DFT results

Ta4CSe5 (C2/m)
functional: DFT-r2SCAN
CIELAB lightness L*: 72
a* (CIELAB colour): 2
b*: 2
CIE 1976 a,b chroma: 3

Au8Sn2Si (C2/m)
functional: DFT-r2SCAN
CIELAB lightness L*: 88
a* (CIELAB colour): -1
b*: 7
CIE 1976 a,b chroma: 7

Ru2AlSn (P4/mmm)
functional: DFT-r2SCAN
CIELAB lightness L*: 70
a* (CIELAB colour): -6
b*: -5
CIE 1976 a,b chroma: 8

BaMgIn2Al (I-4m2)
functional: DFT-r2SCAN
CIELAB lightness L*: 80
a* (CIELAB colour): 3
b*: -3
CIE 1976 a,b chroma: 4

V8Cr2Ir (C2/m)
functional: DFT-r2SCAN
CIELAB lightness L*: 81
a* (CIELAB colour): 1
b*: 3
CIE 1976 a,b chroma: 3

HfPdAs (P-62m)
functional: DFT-r2SCAN
CIELAB lightness L*: 72
a* (CIELAB colour): -1
b*: 1
CIE 1976 a,b chroma: 1

NiRh2S4 (Imma)
functional: DFT-r2SCAN
CIELAB lightness L*: 74
a* (CIELAB colour): 0.00
b*: 2
CIE 1976 a,b chroma: 2

Nb6WMo5 (Immm)
functional: DFT-r2SCAN
CIELAB lightness L*: 79
a* (CIELAB colour): 3
b*: -2
CIE 1976 a,b chroma: 4